Relaxed structures from a DFT study of an ordered monolayer of the thiol C12H26S (R-SH → RS* + H*, R = dodecyl, H* on a surface anion) on bare tetragonal SrTiO3(001), TiO2-ended

They can include metastable forms, forms that only their symmetry keeps from distorting, and reference structures, such as a clean host or a free molecule. Many lattices were held, and may come from another functional. Learned potentials proposed many of the starting structures, and made any amorphous part.

A slab (36 C, 78 H, 32 O, 3 S, 8 Sr and 12 Ti atoms), relaxed in rev-vdW-DF2 with the first 20 atoms held:
169
Lattice="5.5023 0 0 0 11.0046 0 0 0 42" pbc="T T F"
O 1.368 1.44 1.019
O 4.113 1.425 1.011
O 1.376 4.192 1.007
O 4.133 4.176 1
O 1.368 6.943 1.019
O 4.113 6.927 1.011
O 1.376 9.694 1.007
O 4.133 9.678 1
Ti 2.747 2.672 1.094
Ti 5.495 5.42 1.092
Ti 2.747 8.175 1.094
Ti 5.495 10.922 1.092
Sr 5.501 2.709 2.84
Sr 2.739 5.46 2.839
Sr 5.501 8.211 2.84
Sr 2.739 10.963 2.839
O 5.492 0.015 2.94
O 2.755 2.787 2.94
O 5.492 5.518 2.94
O 2.755 8.289 2.94
O 4.204 6.96 4.849
O 1.436 1.325 4.88
O 4.202 1.443 4.861
O 4.083 4.213 4.948
Ti 5.463 5.504 4.87
O 1.442 6.812 4.858
Ti 5.465 10.986 4.913
Ti 2.725 2.711 4.968
O 1.312 4.097 4.986
Ti 2.714 8.212 4.996
O 1.325 9.577 4.967
O 4.068 9.7 4.994
Sr 5.464 2.707 6.841
Sr 2.705 5.453 6.813
Sr 2.702 0.029 6.895
O 0.031 0.086 6.884
O 2.816 2.687 6.854
O 5.463 5.716 6.901
O 2.766 8.072 6.921
Sr 5.43 8.317 6.879
O 1.295 4.058 8.575
Ti 0.001 5.356 8.692
O 4.037 9.741 8.712
Ti 5.43 0.12 8.815
O 4.239 1.491 8.841
O 4.032 4.309 8.782
O 1.253 9.486 8.751
O 1.482 1.31 8.857
Ti 2.687 2.715 8.956
Ti 2.713 8.478 8.992
O 1.766 6.599 9.147
O 4.595 7.089 9.143
H 2.41 6.004 9.592
H 5.07 7.62 9.816
S 2.517 2.957 11.301
S 0.072 10.591 11.331
H 3.678 5.091 11.424
S 2.939 8.565 11.404
H 1.441 10.47 11.431
H 0.573 8.009 11.663
H 1.619 6.585 11.889
H 0.452 1.861 11.993
H 4.246 1.351 12.113
C 3.6 4.211 12.085
C 1.515 7.659 12.12
H 4.615 3.789 12.198
C 5.287 1.066 12.349
H 1.954 4.931 13.25
C 2.994 4.606 13.434
C 1.454 7.883 13.629
C 5.459 0.801 13.839
H 3.533 5.486 13.826
H 1.375 8.968 13.834
H 4.836 7.545 13.888
H 0.96 0.377 14.039
H 2.729 2.532 14.007
H 0.316 6.078 13.994
H 4.453 9.889 14.032
H 3.383 0.284 14.101
H 2.408 7.555 14.084
H 5.44 1.785 14.346
C 0.287 7.146 14.287
C 4.371 10.914 14.437
C 2.973 3.497 14.491
H 3.981 3.381 14.934
H 0.947 3.852 15.122
C 1.948 3.771 15.592
C 0.303 7.244 15.813
H 2.146 4.76 16.049
C 4.402 10.891 15.964
H 3.716 6.758 16.103
H 0.218 8.304 16.118
H 1.751 1.711 16.239
H 4.801 5.364 16.178
H 1.288 6.902 16.188
H 2.304 10.421 16.188
H 4.337 0.925 16.342
H 3.363 9.01 16.256
H 5.381 10.504 16.312
C 4.703 6.425 16.482
C 3.276 10.064 16.583
C 1.897 2.711 16.693
H 2.873 2.671 17.214
H 5.315 3.004 17.183
C 0.787 2.974 17.712
C 4.709 6.511 18.008
H 0.926 3.981 18.149
C 3.253 10.134 18.109
H 2.623 5.997 18.247
H 4.608 7.569 18.319
H 1.155 9.658 18.329
H 3.16 0.187 18.422
H 0.572 0.933 18.409
H 3.723 4.618 18.364
H 0.192 6.179 18.392
H 2.223 8.257 18.444
H 4.227 9.786 18.507
C 3.603 5.679 18.657
C 2.126 9.319 18.742
C 0.715 1.943 18.839
H 4.129 2.253 19.314
H 1.686 1.915 19.371
C 5.102 2.232 19.845
C 3.563 5.782 20.181
H 5.243 3.248 20.261
C 2.087 9.422 20.266
H 1.474 5.267 20.366
H 2.571 3.891 20.523
H 3.448 6.843 20.475
H 5.494 8.93 20.465
H 4.868 0.208 20.578
H 4.538 5.46 20.598
H 1.07 7.542 20.621
H 1.981 10.485 20.557
H 3.059 9.09 20.68
C 2.442 4.954 20.806
C 0.959 8.608 20.9
C 5.029 1.223 20.99
H 0.505 1.19 21.508
H 2.954 1.575 21.493
C 3.933 1.535 22.011
C 2.355 5.065 22.329
H 4.099 2.547 22.428
H 0.263 4.545 22.447
C 0.888 8.736 22.421
H 1.359 3.176 22.643
H 2.228 6.127 22.614
H 4.291 8.25 22.561
H 0.783 9.803 22.692
H 3.68 10.52 22.729
H 3.315 4.745 22.781
H 5.361 6.87 22.792
C 1.215 4.236 22.92
H 1.846 8.405 22.869
C 5.24 7.941 23.039
C 3.858 0.521 23.152
H 4.842 0.471 23.656
H 1.782 0.899 23.708
C 2.777 0.843 24.181
C 1.095 4.361 24.437
C 5.13 8.116 24.552
H 2.967 1.815 24.665
H 0.886 5.402 24.734
H 0.283 3.73 24.835
H 4.943 9.17 24.816
H 2.03 4.056 24.935
H 2.726 0.078 24.972
H 4.309 7.513 24.973
H 0.56 7.811 25.056

A slab (36 C, 78 H, 32 O, 3 S, 8 Sr and 12 Ti atoms), relaxed in rev-vdW-DF2 with the first 20 atoms held:
169
Lattice="5.5023 0 0 0 11.0046 0 0 0 42" pbc="T T F"
O 1.368 1.44 1.019
O 4.113 1.425 1.011
O 1.376 4.192 1.007
O 4.133 4.176 1
O 1.368 6.943 1.019
O 4.113 6.927 1.011
O 1.376 9.694 1.007
O 4.133 9.678 1
Ti 2.747 2.672 1.094
Ti 5.495 5.42 1.092
Ti 2.747 8.175 1.094
Ti 5.495 10.922 1.092
Sr 5.501 2.709 2.84
Sr 2.739 5.46 2.839
Sr 5.501 8.211 2.84
Sr 2.739 10.963 2.839
O 5.492 0.015 2.94
O 2.755 2.787 2.94
O 5.492 5.518 2.94
O 2.755 8.289 2.94
O 4.009 1.261 4.886
O 1.248 1.514 4.881
Ti 5.495 5.48 4.865
O 3.996 6.758 4.86
O 1.228 7.014 4.897
O 1.495 9.761 4.947
Ti 5.488 10.969 4.919
Ti 2.743 2.7 4.978
O 4.249 4.032 4.957
O 1.482 4.277 4.967
Ti 2.731 8.21 4.984
O 4.246 9.529 4.96
Sr 0.003 2.705 6.845
Sr 2.694 0.006 6.885
O 0.042 0.088 6.897
O 2.77 2.679 6.882
Sr 2.778 5.493 6.853
O 5.446 5.633 6.899
O 2.783 8.141 6.891
Sr 5.448 8.266 6.884
O 1.297 4.006 8.619
Ti 0.147 5.434 8.694
O 3.954 9.754 8.745
O 4.301 1.52 8.837
O 4.063 4.303 8.841
O 1.191 9.477 8.766
Ti 5.315 10.985 8.824
O 1.561 6.712 8.901
Ti 2.893 2.898 8.977
Ti 2.567 8.309 8.984
O 1.621 1.144 9.057
O 4.434 7.073 9.083
H 2.161 0.56 9.634
H 4.941 7.659 9.684
S 2.562 2.916 11.311
S 2.782 8.49 11.392
S 5.434 10.513 11.376
H 3.626 5.082 11.514
H 1.282 10.199 11.499
H 0.421 7.878 11.608
H 1.505 6.479 11.834
H 4.332 1.419 12.149
H 0.591 1.71 12.093
C 1.365 7.546 12.077
C 3.557 4.196 12.168
H 4.581 3.809 12.33
C 5.318 0.999 12.413
H 1.826 4.837 13.249
C 2.865 4.545 13.486
C 1.287 7.774 13.585
H 4.668 7.434 13.829
H 1.204 8.86 13.782
C 5.4 0.694 13.902
H 3.349 5.436 13.92
H 2.587 2.465 14.032
H 0.151 5.971 13.973
H 2.238 7.453 14.049
H 4.297 9.828 14.037
H 0.865 0.211 14.14
H 3.288 0.27 14.065
C 0.116 7.044 14.243
H 5.409 1.67 14.425
C 4.243 10.856 14.441
C 2.825 3.424 14.528
H 3.826 3.3 14.987
H 0.788 3.774 15.127
C 1.782 3.698 15.613
C 0.121 7.175 15.768
H 0.031 8.242 16.048
C 4.218 10.83 15.968
H 1.969 4.69 16.067
H 3.534 6.695 16.062
H 2.111 10.369 16.146
H 4.62 5.303 16.161
H 1.105 6.845 16.157
H 3.164 8.954 16.237
H 4.149 0.865 16.345
H 1.581 1.642 16.271
H 5.184 10.438 16.346
C 4.52 6.368 16.448
C 3.074 10.009 16.56
C 1.716 2.646 16.719
H 5.127 2.941 17.175
H 2.685 2.613 17.255
C 0.591 2.913 17.719
C 4.519 6.475 17.973
C 3.028 10.084 18.086
H 0.722 3.923 18.153
H 2.434 5.954 18.206
H 3.539 4.582 18.336
H 4.411 7.535 18.27
H 0.929 9.6 18.293
H 2.928 0.138 18.393
H 0.361 0.877 18.42
H 0.001 6.152 18.365
H 2.002 8.205 18.421
H 3.999 9.742 18.497
C 3.413 5.644 18.622
C 1.899 9.268 18.713
C 0.502 1.888 18.849
H 3.913 2.203 19.301
H 1.467 1.858 19.391
C 4.88 2.182 19.842
C 3.364 5.753 20.146
C 1.852 9.379 20.237
H 5.019 3.197 20.259
H 1.275 5.232 20.317
H 3.242 6.814 20.437
H 5.26 8.884 20.436
H 2.374 3.859 20.478
H 1.742 10.444 20.521
H 4.631 0.159 20.57
H 4.337 5.435 20.57
H 0.84 7.499 20.595
H 2.824 9.053 20.657
C 2.241 4.92 20.763
C 0.726 8.565 20.872
C 4.794 1.172 20.986
H 0.267 1.133 21.51
H 2.718 1.532 21.477
C 3.694 1.486 22
C 2.142 5.026 22.285
H 3.862 2.495 22.423
H 0.048 4.508 22.383
C 0.654 8.694 22.393
H 4.058 8.201 22.54
H 1.141 3.136 22.577
H 2.013 6.086 22.575
H 3.097 4.701 22.743
H 0.544 9.761 22.665
H 3.427 10.468 22.706
H 5.135 6.823 22.757
H 1.614 8.367 22.841
C 0.995 4.194 22.862
C 5.01 7.892 23.011
C 3.606 0.466 23.135
H 4.586 0.41 23.646
H 1.528 0.854 23.68
C 2.519 0.788 24.159
C 0.862 4.307 24.379
C 4.906 8.057 24.526
H 2.712 1.755 24.653
H 0.648 5.345 24.682
H 0.048 3.671 24.763
H 4.718 9.108 24.798
H 2.458 0.016 24.943
H 1.792 3.999 24.883
H 4.089 7.448 24.946
H 0.34 7.751 25.024

A slab (36 C, 78 H, 32 O, 3 S, 8 Sr and 12 Ti atoms), relaxed in rev-vdW-DF2 with the first 20 atoms held:
169
Lattice="5.5023 0 0 0 11.0046 0 0 0 42" pbc="T T F"
O 1.368 1.44 1.019
O 4.113 1.425 1.011
O 1.376 4.192 1.007
O 4.133 4.176 1
O 1.368 6.943 1.019
O 4.113 6.927 1.011
O 1.376 9.694 1.007
O 4.133 9.678 1
Ti 2.747 2.672 1.094
Ti 5.495 5.42 1.092
Ti 2.747 8.175 1.094
Ti 5.495 10.922 1.092
Sr 5.501 2.709 2.84
Sr 2.739 5.46 2.839
Sr 5.501 8.211 2.84
Sr 2.739 10.963 2.839
O 5.492 0.015 2.94
O 2.755 2.787 2.94
O 5.492 5.518 2.94
O 2.755 8.289 2.94
O 3.982 1.272 4.883
O 1.241 1.529 4.941
Ti 2.738 2.697 4.871
O 4.257 4.008 4.909
O 1.509 4.264 4.932
Ti 5.489 5.458 4.91
O 4.013 6.755 4.903
O 1.256 7.011 4.947
O 4.252 9.517 4.892
Ti 2.751 8.221 4.975
O 1.494 9.777 4.963
Ti 5.487 10.953 4.992
O 5.374 0.047 6.915
Sr 5.473 2.707 6.865
O 2.824 2.753 6.88
Sr 2.731 5.529 6.851
O 5.487 5.486 6.887
Sr 5.5 8.231 6.882
O 2.837 8.286 6.885
Sr 2.77 10.914 6.887
O 1.566 1.274 8.696
Ti 2.651 2.838 8.693
O 1.235 9.484 8.716
O 1.251 4.006 8.829
O 3.993 4.261 8.789
Ti 5.405 5.498 8.791
O 1.477 6.737 8.791
O 4.266 7.025 8.791
Ti 2.689 8.057 9.001
Ti 0.248 10.94 9.032
O 3.91 9.924 9.131
O 4.324 1.675 9.184
H 4.878 2.311 9.688
H 3.348 10.488 9.712
H 1.012 2.419 10.777
H 3.68 5.87 11.157
S 0.764 0.078 11.36
S 4.771 5.04 11.359
S 2.441 7.882 11.368
C 1.053 1.848 11.721
H 4.673 8.696 11.819
H 3.205 1.597 11.867
H 3.477 10.003 11.859
C 3.669 8.968 12.182
H 0.222 2.221 12.343
H 2.602 3.199 12.325
C 2.391 2.116 12.413
H 0.176 6.973 12.494
C 5.332 5.983 12.822
H 1.858 5.269 13.077
H 4.422 6.107 13.431
C 0.913 5.309 13.651
C 3.593 8.887 13.706
C 2.431 1.74 13.895
H 0.631 4.27 13.903
H 0.22 9.176 13.935
H 2.396 0.641 14.017
H 3.556 7.831 14.029
H 2.644 9.344 14.046
H 4.786 10.651 14.115
H 4.577 1.884 14.153
H 1.52 2.133 14.389
H 3.709 3.408 14.373
C 4.787 9.576 14.372
C 3.661 2.322 14.594
H 1.292 7.186 14.637
C 1.1 6.135 14.926
H 3.178 5.664 15.338
H 0.142 6.145 15.482
C 2.206 5.677 15.872
C 4.822 9.407 15.891
C 3.691 2.128 16.109
H 4.841 8.328 16.144
H 1.453 9.691 16.098
H 2.02 4.637 16.201
H 0.512 0.169 16.264
H 0.313 2.48 16.343
H 3.887 9.806 16.332
H 3.731 1.05 16.352
H 2.743 2.5 16.544
H 4.817 3.93 16.5
C 0.521 10.1 16.535
H 2.451 7.64 16.732
C 4.864 2.856 16.768
C 2.299 6.601 17.085
H 4.379 6.235 17.563
H 1.323 6.602 17.611
C 3.399 6.251 18.083
C 0.573 9.963 18.056
C 4.906 2.721 18.29
H 0.626 8.891 18.331
H 2.696 10.318 18.273
H 1.707 0.771 18.386
H 1.516 3.134 18.529
H 3.24 5.227 18.472
H 5.128 10.341 18.488
H 4.979 1.652 18.567
H 0.481 4.564 18.641
H 3.945 3.074 18.713
C 1.747 10.71 18.688
H 3.612 8.26 18.846
C 0.551 3.499 18.935
C 3.461 7.239 19.246
H 0.035 6.902 19.753
H 2.479 7.257 19.76
C 1.789 10.622 20.213
C 4.555 6.934 20.267
H 3.901 0.025 20.425
H 2.881 1.463 20.489
C 0.57 3.394 20.459
H 1.86 9.562 20.523
H 0.83 10.995 20.625
H 2.676 3.821 20.736
H 4.397 5.922 20.687
C 2.943 0.41 20.826
H 0.642 2.33 20.754
H 1.633 5.247 20.818
H 5.102 3.75 20.857
H 4.776 8.963 20.975
C 1.701 4.183 21.12
C 4.614 7.955 21.402
H 1.181 7.61 21.927
H 3.629 7.994 21.907
C 2.985 0.372 22.353
C 0.198 7.666 22.436
H 4.076 2.224 22.547
H 5.093 0.785 22.562
C 1.696 4.091 22.647
H 3.066 10.328 22.698
H 2.024 0.75 22.757
C 4.135 1.192 22.937
H 1.751 3.029 22.948
H 0.027 6.666 22.879
H 0.727 4.463 23.029
H 3.817 4.495 22.96
H 2.786 5.943 23.028
H 0.446 9.704 23.102
C 2.837 4.875 23.295
C 0.269 8.71 23.551
H 2.347 8.364 24.115
H 4.787 8.771 24.052
H 2.811 4.802 24.394
C 4.15 1.221 24.464
C 1.352 8.414 24.587
H 4.993 1.817 24.85
H 4.239 0.204 24.88
H 3.22 1.662 24.86
H 1.173 7.446 25.083
H 1.392 9.191 25.366

A slab (12 C, 26 H, 16 O, 1 S, 4 Sr and 6 Ti atoms), relaxed in rev-vdW-DF2 with the first 10 atoms held:
65
Lattice="5.5023 0 0 0 5.5023 0 0 0 42" pbc="T T F"
O 1.368 1.44 1.019
O 4.113 1.425 1.011
O 1.376 4.192 1.007
O 4.133 4.176 1
Ti 2.747 2.672 1.094
Ti 5.495 5.42 1.092
Sr 5.501 2.709 2.84
Sr 2.739 5.46 2.839
O 5.492 0.015 2.94
O 2.755 2.787 2.94
O 4.228 4.047 4.828
O 4.077 1.3 4.908
O 1.457 4.213 4.925
Ti 5.441 5.48 4.876
O 1.313 1.436 5.035
Ti 2.721 2.764 5.001
Sr 2.699 0.036 6.87
Sr 5.463 2.771 6.86
O 2.897 2.85 6.878
O 5.355 5.345 6.906
O 1.298 1.433 8.615
Ti 5.475 0.09 8.724
O 4.075 1.221 8.796
O 1.507 4.204 8.77
Ti 2.589 2.74 9.02
O 4.364 3.916 9.286
H 4.982 3.314 9.757
H 1.595 0.139 10.814
H 0.227 1.262 11.228
S 2.375 2.371 11.345
C 1.246 0.923 11.511
H 0.145 4.097 12.221
C 1.208 0.346 12.921
H 4.606 5.327 12.972
C 0.084 4.817 13.062
H 2.182 5.373 13.139
H 1.073 1.155 13.66
H 4.47 2.364 13.685
H 1.124 3.501 14.413
C 0.156 4.04 14.376
C 4.516 3.042 14.559
H 3.549 3.583 14.562
H 3.427 0.56 15.176
H 0.169 4.75 15.225
H 0.102 1.669 15.828
C 4.643 2.221 15.843
C 3.498 1.232 16.054
H 2.539 1.788 16.086
H 2.344 4.299 16.645
H 4.703 2.905 16.711
C 3.637 0.39 17.323
H 4.577 5.308 17.273
C 2.459 4.942 17.539
H 1.524 0.031 17.606
H 1.275 2.497 18.06
H 3.742 1.058 18.2
H 3.506 3.453 18.714
C 2.581 4.057 18.78
C 1.381 3.127 18.962
H 0.459 3.736 19.017
H 2.694 4.693 19.68
H 2.388 1.614 20.17
C 1.479 2.237 20.2
H 0.612 1.56 20.281
H 1.521 2.841 21.121

A slab (12 C, 26 H, 16 O, 1 S, 4 Sr and 6 Ti atoms), relaxed in rev-vdW-DF2 with the first 10 atoms held:
65
Lattice="5.5023 0 0 0 5.5023 0 0 0 42" pbc="T T F"
O 1.368 1.44 1.019
O 4.113 1.425 1.011
O 1.376 4.192 1.007
O 4.133 4.176 1
Ti 2.747 2.672 1.094
Ti 5.495 5.42 1.092
Sr 5.501 2.709 2.84
Sr 2.739 5.46 2.839
O 5.492 0.015 2.94
O 2.755 2.787 2.94
O 4.222 4.032 4.827
O 4.064 1.315 4.929
Ti 2.726 2.772 4.878
O 1.478 4.205 4.902
O 1.332 1.459 5.028
Ti 5.445 5.482 4.995
Sr 2.695 0.039 6.867
Sr 5.465 2.77 6.857
O 2.901 2.903 6.901
O 5.415 5.354 6.879
O 1.315 1.45 8.615
Ti 2.654 2.773 8.721
O 4.045 1.239 8.758
O 1.525 4.175 8.8
Ti 0.005 0.156 9.015
O 4.332 3.885 9.284
H 4.933 3.268 9.758
H 2.621 1.137 10.833
H 1.5 2.522 11.193
S 0.373 0.386 11.341
C 1.827 1.507 11.507
H 4.159 2.602 12.249
C 2.375 1.578 12.928
H 2.912 3.678 12.921
C 3.411 2.698 13.062
H 2.838 0.607 13.183
H 1.55 1.738 13.645
H 0.357 3.804 13.725
C 4.143 2.667 14.404
H 4.665 1.695 14.498
H 4.626 4.776 14.523
C 5.152 3.802 14.577
H 3.406 2.697 15.23
H 2.143 4.852 15.226
H 0.954 2.741 15.939
C 0.426 3.715 15.891
H 0.908 0.315 16.04
C 1.437 4.844 16.079
H 3.904 0.428 16.698
H 5.217 3.713 16.74
H 2.774 3.789 17.415
C 2.228 4.752 17.386
H 2.663 1.361 17.541
C 3.217 0.401 17.566
H 0.194 1.501 18.117
H 1.525 4.728 18.241
C 4.037 0.332 18.854
H 4.459 2.447 18.947
H 4.595 4.877 18.887
C 5.021 1.495 18.992
H 3.357 0.319 19.727
H 0.916 0.509 20.348
C 0.343 1.45 20.277
H 1.062 2.284 20.326
H 5.198 1.511 21.168

A slab (12 C, 26 H, 16 O, 1 S, 4 Sr and 6 Ti atoms), relaxed in rev-vdW-DF2 with the first 10 atoms held:
65
Lattice="5.5023 0 0 0 5.5023 0 0 0 42" pbc="T T F"
O 1.368 1.44 1.019
O 4.113 1.425 1.011
O 1.376 4.192 1.007
O 4.133 4.176 1
Ti 2.747 2.672 1.094
Ti 5.495 5.42 1.092
Sr 5.501 2.709 2.84
Sr 2.739 5.46 2.839
O 5.492 0.015 2.94
O 2.755 2.787 2.94
O 1.247 4.03 4.838
O 1.468 1.277 4.936
O 4.009 4.273 4.913
Ti 0 5.44 4.87
O 4.235 1.489 5.017
Ti 2.742 2.72 5.007
Sr 5.493 2.718 6.893
O 2.676 2.897 6.881
O 0.133 5.361 6.909
Sr 2.734 5.482 6.864
O 4.101 1.292 8.633
Ti 5.416 5.483 8.72
O 1.325 1.554 8.815
O 4.324 4.049 8.887
Ti 2.779 2.611 9.052
O 1.636 4.442 9.165
H 2.228 5.002 9.714
H 0.808 1.315 11.102
S 2.921 2.459 11.39
C 1.346 1.713 11.978
H 0.718 2.519 12.392
H 5.431 4.835 12.514
H 2.344 5.407 12.626
C 1.599 0.625 13.015
C 0.322 5.374 13.4
H 5.033 0.589 13.69
H 2.048 1.081 13.917
H 4.504 2.975 14.024
H 1.407 3.714 14.269
C 0.566 4.384 14.541
C 4.846 3.544 14.911
H 4.005 4.214 15.177
H 0.908 4.944 15.434
H 3.618 1.112 15.559
H 0.474 1.933 15.815
C 5.117 2.584 16.071
C 3.916 1.714 16.44
H 3.049 2.364 16.669
H 5.434 3.167 16.959
H 2.675 4.818 17.075
H 5.037 0.125 17.394
C 4.171 0.776 17.622
C 2.959 5.412 17.966
H 2.091 0.564 18.182
H 4.465 1.372 18.509
H 1.707 3.002 18.557
H 4.05 3.812 18.936
C 3.181 4.466 19.146
C 1.958 3.599 19.454
H 1.086 4.255 19.636
H 3.45 5.053 20.045
H 3.024 1.999 20.486
C 2.162 2.667 20.647
H 1.277 2.034 20.824
H 2.354 3.24 21.569
